CuCo2FeCr8S16 (space group R3m) was studied in HSE06, where its computed smallest direct band-gap energy Eg,dir equals 1.36 eV.

Within r²SCAN, Sc3Pd2Ga4 (space group C2/m) (remark: metallic, and in good metals electrons carry most of the heat) is found to have a Pugh's ratio B/G of 1.88, a vl of 5.26 km/s, a shear sound velocity of 2.93 km/s, a vm of 3.27 km/s, a Debye temperature of 376 K and an amorphous limit of the lattice thermal conductivity of 0.92 W/m-K.

Within HSE06, Ga2SbP (space group I-42d) is found to have a computed Eg of 1.6 eV.

Within r²SCAN, Eu2Zn2P3 (space group C2/m) is found to have an imaginary part of the interband dielectric function at 3 eV of 10 and an imaginary part of the interband dielectric function at 5 eV of 12.

Rb4Fe2S5 (space group P-1) was studied in r2SCAN+rVV10, where its enthalpy of formation equals -1.1 eV/atom.

TaWO4 (space group Cmmm) was studied in r2SCAN+U, where its energy separation to the next valence band of the same spin equals 0.20 eV.

ScPt9In2 (space group P4/mmm) was studied in r²SCAN (remark: metallic, and in good metals electrons carry most of the heat), where its Pugh's ratio B/G equals 2.82, its vl equals 4.29 km/s, its shear sound velocity equals 2.11 km/s, its vm equals 2.36 km/s, its Debye temperature equals 279 K and its amorphous limit of the lattice thermal conductivity equals 0.74 W/m-K.

Sr2AgBi (space group Fm-3m) was studied in r2SCAN+rVV10, where its nearest-neighbour Sr–Ag distance equals 3.45 Å and its nearest-neighbour Sr–Bi distance equals 3.45 Å.

Within r2SCAN+U, NiCoO3 (space group P-1) is found to have an electron effective mass at 18° from [11−1] of 2.8 mₑ, an electron effective mass at 18° from [111] of 4.6 mₑ and an effective mass of electrons at an angle of 18° to the crystallographic b axis of 5.4 mₑ.

Within r²SCAN, CaLaCuS3 (space group Pnma) is found to have an enthalpy of formation of -1.9 eV/atom.

Within r²SCAN, Hf2TiNiIr2Al3 (space group Amm2) is found to have an abs. cross section per particle volume (small sphere in water, 400–700 nm) of 12 μm²/μm³ and an abs. cross section per particle volume (small sphere in water, 700–1350 nm) of 3.0 μm²/μm³.

Within r2SCAN+U+rVV10, RbMoCl6 (space group Cm) is found to have a me* (DOS) of 6.9 mₑ, a conduction band effective density of states Nc at 300 K of 4.6e+20 cm⁻³, a ΔE to next CB (same spin) of 0.01 eV, a hole mass of 15 mₑ, a hole DOS mass mdh of 13 mₑ and a VB effective density of states at 300 K of 1.1e+21 cm⁻³.

Within r2SCAN+rVV10, Fr5Br4Cl (space group Immm) is found to have a computed Eg of 4.3 eV.

Within r²SCAN, CrGe2 (space group Pnma) is found to have a Cr-3d N(EF) per eV per Cr atom of 0.57, a Ge-4s N(EF) per eV per Ge atom of 0.029 and a Ge-4p N(EF) per eV per Ge atom of 0.15.

Within r²SCAN, BaYMg4 (space group F-43m) is found to have an imaginary part of the interband dielectric function at 3 eV of 9.4 and an imaginary part of the interband dielectric function at 5 eV of 2.7.

Ca2BiAlO6 (space group P21/c) was studied in r2SCAN shifted to the HSE06 gap, where its energy at which direct absorption first reaches 1 per micrometre equals 3.41 eV, its computed offset of the absorption onset above the band gap equals 0.19 eV, its energy at which direct absorption first reaches 10 per micrometre equals 3.64 eV, its direct optical absorption coefficient α at λ = 589 nm equals 0.00 per μm and its ideal solar cell efficiency η (thickness L = 0.5 μm, direct absorption) equals 1.6 %.

Ba4SbTe2I (space group P2/m) was studied in r2SCAN+rVV10, where its magnitude of e²qQ/h at the I site equals 85.8 MHz and its I NQR frequency ν_NQR (highest line) equals 25.5 MHz.

Sc4Co2IrCu (space group R-3m) was studied in r²SCAN, where its nearest-neighbour Sc–Ir distance equals 2.74 Å, its nearest-neighbour Sc–Co distance equals 2.75 Å and its nearest-neighbour Sc–Cu distance equals 2.78 Å.

Within r²SCAN, CrCoB (space group Pnma) is found to have an average Cr Bader charge of 0.98 e, an average Co Bader charge of -0.26 e and an average B Bader charge of -0.72 e.

Within r2SCAN+rVV10, ThTa6Cl18 (space group R-3) is found to have an average QTAIM atomic volume of Th of 20.2 Å^3, an average QTAIM atomic volume of Ta of 13.7 Å^3 and an average QTAIM atomic volume of Cl of 27.8 Å^3.

Within r2SCAN+rVV10 shifted to the HSE06 gap, CsNaCeCl6 (space group P-31c) is found to have a static index of refraction (electronic only) of 1.66, an optical permittivity ε_opt of 2.77, a real refractive index (589 nm) of 1.72, a birefringence in the long-wavelength limit of 0.003, a birefringence at 589 nm of 0.005 and an Abbe number of 14.

Within r²SCAN, CaZn2Ga (space group Amm2) is found to have a Fermi-level density of states of 0.32 per eV per atom.

CsCuS6 (space group P-1) was studied in r2SCAN+rVV10, where its enthalpy of formation equals -0.4 eV/atom.

Within r²SCAN, 99Ru Mössbauer spectroscopy of RuRh2Ga3 (space group P-3m1) is found to have a Ru Mössbauer shift δ (w.r.t. Ru metal) of -0.65 mm/s, a Ru quadrupole coupling constant of -0.02 mm/s, an electric field gradient (EFG) Vzz at ruthenium nuclei of -0.32 ×10²¹ V/m² and an electric field gradient asymmetry η at the ruthenium nucleus of 0.00.

Within r²SCAN, Sr2Au2Al (space group C2/c) is found to have a lightness (L*) of 85, a CIE 1976 a* coordinate of -1, a b* (CIELAB color) of 3 and a C*ab of 4.

Within r2SCAN+U, NiPtF6 (space group Fm-3m) is found to have an AFM ordering temperature (TN) of 40 K, a MFA critical temperature Tc of 54 K, a paramagnetic Curie temperature θp of -62 K, a spin-wave bandwidth of 15 meV and a max. magnon speed of 10 km/s. As measured, NiPtF6 (LiSbF6 type, R-3) has a Curie-Weiss temperature of 4 K.

Within r²SCAN, KCu(HSeO3)2Br (space group P2/c) is found to have an energy above the convex hull of 0.0 meV atom⁻¹, a cohesive energy Ec of 3.57 eV/atom and a crystallographic density Dx of 3.72 g/cm3.

Within r²SCAN, ScRu6P4 (space group P-6m2) is found to have an average Sc Bader charge of 1.68 e, an average Ru Bader charge of -0.03 e and an average P Bader charge of -0.37 e.

Within r²SCAN, Ca4Cu2Ga3 (space group C2/m) is found to have a real part of the dielectric constant at a wavelength of 633 nm of -11 and a dielectric loss factor ε″ at 633 nm wavelength of 13.

Within r²SCAN, Ti3Nb3Au2 (space group R32) is found to have a resistivity–mean free path product along the worst axis of 27.2 ×10⁻¹⁶ Ω m².

Cs3Rb2IrO6 (space group C2/m) was studied in HSE06, where its computed Eg equals 1.0 eV.

BaMgSn (space group P63/mmc) was studied in r2SCAN shifted to the HSE06 gap, where its static index of refraction (electronic only) equals 4.28, its optical permittivity ε_opt equals 18.3, its real refractive index (589 nm) equals 3.19, its birefringence in the long-wavelength limit equals 0.012, its birefringence at 589 nm equals 0.535 and its energy at which direct absorption first reaches 1 per micrometre equals 0.56 eV.